* TaNb5N6 in P-62m: MACE-MPA-0 (machine-learned potential) min. optical phonon freq. at Γ (imag. as negative) 163.7 cm-1
* CdMg<sub>4</sub>S<sub>5</sub> in No. 119: PET-OMAD-S (machine-learned potential) min. optical phonon freq. at Γ (imag. as negative) 52.23 cm-1
* C in No. 166, sheet, 1L nanosheet: rev-vdW-DF2 min. optical phonon freq. at Γ (imag. as negative) 864.8 cm-1
* PtHfS<sub>2</sub>Se<sub>2</sub> in No. 6: optB88-vdW min. optical phonon freq. at Γ (imag. as negative) 66.69 cm-1
* Zn<sub>4</sub>CdS<sub>5</sub> in No. 160: Stillinger-Weber (force field) min. optical phonon freq. at Γ (imag. as negative) 46.89 cm-1
* rhombohedral Sn₂CdHgBa₄ in R3̄m, #166: r2SCAN+rVV10 min. optical phonon freq. at Γ (imag. as negative) 32.99 cm-1
* Al<sub>2</sub>In<sub>3</sub>As<sub>5</sub> in No. 44: PET-OMAD-S (machine-learned potential) min. optical phonon freq. at Γ (imag. as negative) 44.69 cm-1
* Cu<sub>2</sub>Ni<sub>2</sub>Co in No. 139: PET-OMat-S (machine-learned potential) min. optical phonon freq. at Γ (imag. as negative) 112.8 cm-1
* Ti3CN2 in P-3m1: DFT (PBE) min. optical phonon freq. at Γ (imag. as negative) 168.9 cm-1
* FeNiSe2 in P-3m1: DFT (PBEsol) min. optical phonon freq. at Γ (imag. as negative) 74.96 cm-1
* TiHfGe<sub>2</sub>Si<sub>2</sub> in No. 5: MACE-MPA-0 (machine-learned potential) min. optical phonon freq. at Γ (imag. as negative) 97.16 cm-1
* YSc2N3 in I4/mmm: r2SCAN meta-GGA min. optical phonon freq. at Γ (imag. as negative) 85.57 cm-1
* ZnMgBr<sub>4</sub> in No. 12: PET-OMAD-S+D3(BJ) (machine-learned potential) min. optical phonon freq. at Γ (imag. as negative) 67.36 cm-1
* Sn<sub>2</sub>Ge<sub>2</sub>SeTe<sub>3</sub> in No. 8: DFT (PBE) min. optical phonon freq. at Γ (imag. as negative) 37.97 cm-1
* ThMn2Ge2 in I4/mmm: DFT (PBEsol) min. optical phonon freq. at Γ (imag. as negative) 114.2 cm-1
* Pb<sub>6</sub>S<sub>3</sub>Se<sub>2</sub>Te in No. 12: DFT (PBEsol) min. optical phonon freq. at Γ (imag. as negative) 31.24 cm-1